Simulation summary

the reaction SiN(C(CH3)(NCH3))(CH3)* → Me-amd* + Si* on Ir(111), Me-amd: N,N'-dimethylacetamidinate by harmonic transition-state theory on r²SCAN+rVV10//rev-vdW-DF2 (remark: the same calculation in rev-vdW-DF2 missed its lab check on barriers) => 200 °C forward rate constant, log10(k/s⁻¹) 10.1, 300 °C forward rate constant, log10(k/s⁻¹) 10.5, 400 °C forward rate constant, log10(k/s⁻¹) 10.8, log10 of the site-normalized backward rate constant in s⁻¹ at unit coverages, 300 °C 7.6
amorphous SiO2 surface with an OH density of 4.1 nm⁻², WCl5 adsorbed on a full inhibitor layer of bis(dimethylamino)dimethylsilane (bound by SiMe2(NMe2)2 + H* → SiC4H12N* + C2H7N; 2.1 per nm²), simulation cell cross-section 1.45 nm² by r²SCAN+rVV10 (remark: not checked against measurements; one patch of a glass that a learned potential made; the slab has a lower form) => molecular ΔE_ads (negative for binding) -1.11 eV
Au adatom on Al/Au-terminated fluorite AuAl2(110), ideal, unreconstructed surface by DFT (r2SCAN) (remark: not checked against measurements; may depend on the cell's size; this ideal face wouldn't be stable in equilibrium) => Vineyard hopping prefactor ν across [-110] 1.6 THz, TS imaginary frequency, magnitude, across [-110] 1.0 THz
wurtzite-phase Al0.86Sc0.14N(0001) layer between two platinum (111) contacts held at the same potential, 8 cation monolayers, alloy ordered with zigzag chains of the minor cation, misfit taken up by straining the fcc Pt, atomically abrupt interfaces, no domain walls, numbering starts at the interface with negative polarization charge by r²SCAN+rVV10 (remark: not checked against measurements) => layer-projected DOS at the Fermi energy, cation layer 7 0.0058 per eV per cation, layer-projected DOS at the Fermi energy, cation layer 8 0.013 per eV per cation
reaction SiI* → I* + Si* on Si-terminated hexagonal MoSi2(10-11) by harmonic transition-state theory on r²SCAN+rVV10//rev-vdW-DF2 (remark: the same calculation in rev-vdW-DF2 missed its lab check on barriers; the barrier may be too low, as DFT didn't follow the whole path) => 200 °C forward rate constant, log10(k/s⁻¹) 7.3, 300 °C forward rate constant, log10(k/s⁻¹) 8.2, 400 °C forward rate constant, log10(k/s⁻¹) 8.8
the reaction CCHCH(O)CHCHC* → CCHCHC(O)CHC* + H* on Ru(10-15) by r²SCAN+rVV10//rev-vdW-DF2 (remark: not checked against measurements) => reaction energy with each species adsorbed separately -0.80 eV
Si0.5Ge0.5(100) with each Si–Ge dimer capped by OH at Si and H at Ge, alternating sides along the row, etch step (*Ge)(*GeH)(*Si)Si(OH) + H2O(g) + H2O(g) → (*GeH)(*Si)Si(OH)2 + *GeH + H2O(g) (H2O breaking the Si-Ge back bond, with a second H2O as the proton's relay), silicon atom with starting bonds of 1.66 Å to oxygen, 2.36 Å to silicon and 2.39 and 2.47 Å to germanium, losing the 2.39 Å bond, 1.22 nm² simulation cell by RPBE//r²SCAN+rVV10 (remark: r2SCAN+rVV10 missed its lab check on barriers; a higher saddle may lie on the way; a lower path may exist; one random arrangement of the alloy) => E_a (from the adsorbed state) 2.02 eV, transition state energy E_TS referenced to the free reactants 1.43 eV, backward barrier from the surface-bound products 1.38 eV
a-In–Ga–Zn–O with cation ratio In:Ga:Zn = 3:1:2, O atom (neighbours Zn at 1.89 Å (which has 4 O), Zn at 1.99 Å (5 O), In at 2.15 Å (5 O), In at 2.39 Å (4 O); 3.57 Å from the defect) at an O vacancy (charge 0; the missing O was bonded to 2 In and 1 Ga; nearest metals In at 1.7 Å, In at 1.9 Å, Ga at 2.3 Å, In at 3.3 Å and In at 3.7 Å), broadened by 1 eV, energy scale aligned to the experimental peak of ZnO by LAK with a full core hole on r²SCAN geometries (remark: not checked against measurements; a learned potential made the glass; it may ionize in a larger cell) => O K-edge absorption intensity at the top of peak 1 of 3 (as a cross section) 1.12 Mb, oxygen K-edge photoabsorption cross section at peak 2 of 3 0.55 Mb, O K-edge XANES peak cross-section (peak 3 of 3) 0.53 Mb